First-principles data

The Sb_W defect in 2H-tungsten diselenide was studied in G₀W₀@r²SCAN + r²SCAN+rVV10 relaxation energies (remark: not converged with the cell's size; not checked against measurements), where its trap level Et − Ev (0/−) equals 0.56 eV. Within DD-r²SCAN, the Ta_Hf defect in hafnia (HfO2) (#29) (lowest-energy configuration for each charge state) (remark: not checked against measurements) is found to have a trap level Et − Ev (0/−) of 5.55 eV, a pressure coefficient of ε(0/-1) − EV of 23 meV/GPa and a pressure derivative of the (0/-1) level depth below the conduction-band minimum of -11 meV/GPa. The Sr_Ti defect in rhombohedral BTO was studied in DFT-HSE06 (remark: the host's gap is unsure), where its trap level Et − Ev (−/2−) equals 0.68 eV and its trap depth Ec − Et (−/2−) equals 3.61 eV. The Cr_i defect in zinc-blende aluminum arsenide (#216) was studied in DD-RSH-CAM (remark: a lower state may be missing; less sure for a partly filled d or f shell; a charge may not be stable; this method missed its lab check), where its trap level Et − Ev (2+/+) equals 0.18 eV and its trap depth Ec − Et (2+/+) equals 2.05 eV. Within r²SCAN+rVV10 + SOC, Mg on Sn's site in free-standing monolayer 1T-SnSe2 (remark: one charge is never the lowest in HSE06 (negative U); such values missed their lab check) is found to have a trap level Et − Ev (0/−) of 1.00 eV, a trap depth Ec − Et (0/−) of 0.08 eV, a position of the 0/-1 defect transition level relative to E_vac of -5.30 eV, a trap level Et − Ev (−/2−) of 1.02 eV, a trap depth Ec − Et (−/2−) of 0.06 eV and a position of the -1/-2 defect transition level relative to E_vac of -5.27 eV. Within G₀W₀@r²SCAN + r²SCAN relaxation energies, interstitial B in α-AlF3 (R-3c) (remark: a lower state may be missing; the host's gap may be too narrow; not converged with the cell's size; not checked against measurements) is found to have a trap level Et − Ev (0/−) of 10.08 eV. The Ni_In defect in ordered In0.125Al0.875N (#8) (atomically ordered alloy) was studied in r²SCAN with HSE06 band edges (remark: less sure for a partly filled d or f shell; a charge may not be stable; the host's gap may be too narrow; this method missed its lab check), where its trap level Et − Ev (2+/+) equals 0.11 eV and its trap depth Ec − Et (2+/+) equals 4.42 eV. an adatom of H on free-standing monolayer WS2 (2H) under 2% biaxial tension was studied in rev-vdW-DF2 (remark: the same atoms are lower as another defect; such values missed their lab check), where its trap level Et − Ev (+/0) equals 0.87 eV, its trap depth Ec − Et (+/0) equals 0.58 eV and its position of the +1/0 defect transition level relative to E_vac equals -4.99 eV.